Calculated properties

HAuO2 [Pmn21] (on the lattice of HInO2) was studied in DFT (r2SCAN), where its average nearest-neighbor distance equals 1.388 Å and its average distance from the Au site to its 6 nearest neighbors equals 2.210 Å.
Within DFT (PBE), TaNbTe5 [Pm] (at 2 GPa) is found to have a cell parameter a of 5.461 Å, a length of lattice vector b of 5.500 Å, a c lattice constant of 8.477 Å, a calculated density of 6.243 g cm⁻³, an average nearest-neighbor distance of 2.687 Å and a minimum first-shell distance around Ta of 2.622 Å.